## cubic Y₂O₃, Ge on the Y site, at the Y site with 6 O neighbors (average distance 2.28 Å), spin moment 0 μB in the -1 charge state and 1 μB in the -2 charge state, with the -1 charge state in a metastable structure
DD-r2SCAN results
remark: one vibration describes it poorly; such values missed their lab check
Huang-Rhys parameter for charge state -1, from the relaxed geometry of charge state -2: 60
accepting-mode phonon energy ħΩ for charge state -1, along the -1/-2 configuration coordinate: 22 meV
Huang-Rhys parameter for charge state -2, from the relaxed geometry of charge state -1: 69
accepting-mode phonon energy ħΩ for charge state -2, along the -1/-2 configuration coordinate: 21 meV

## monoclinic ZrO₂(-111) hydroxylated to 4.5 bridged OH groups/nm², Ti atom (bonded to 4 N, and to O of the surface) of intact adsorbed Ti(NMe2)4, adsorption density 0.75 nm⁻²
r2SCAN ΔSCF on r2SCAN+rVV10 geometries results
remark: not checked against measurements; a bond of the surface opens; less sure for a transition metal in a compound
core-level Ti 2p3/2 binding-energy shift (relative to Ti bonded to 4 N in gaseous Ti(NMe2)4): 0.32 eV
initial-state part of the Ti 2p3/2 shift (relative to Ti bonded to 4 N in gaseous Ti(NMe2)4): 1.53 eV
final-state (screening) part of the Ti 2p3/2 shift (relative to Ti bonded to 4 N in gaseous Ti(NMe2)4): -1.21 eV

## AlN(0001), with three F for every four top Al atoms, surface Al atom (bonded to F and 3 N; 1.7 Å below the adsorbate-free surface's top heavy atom; one of 3 alike) beside intact adsorbed pyridine, coverage 1.00 per nm²
r2SCAN ΔSCF on r2SCAN+rVV10 geometries results
remark: its lab check passed, but had no case like this; the slab has an unscreened polarization field; a bond of the surface opens
Al 2p3/2 XPS shift due to final-state effects, measured from the substrate's own peak: 0.39 eV

## formation of Si(CH₂)(CH₃)₃ and CHF₃ from Si(CH₃)₄ and CF₃ via gas-phase abstraction
transition-state theory with Eckart tunneling on ωB97M-V//ωB97X-D3(BJ) results
log10 of the reaction efficiency k/k_coll at 100 °C in the high-pressure limit: -7.5
log10 of the reaction efficiency k/k_coll at 200 °C in the high-pressure limit: -6.9
log10 of the reaction efficiency k/k_coll at 300 °C in the high-pressure limit: -6.4
log10 of the reaction efficiency k/k_coll at 400 °C in the high-pressure limit: -6.1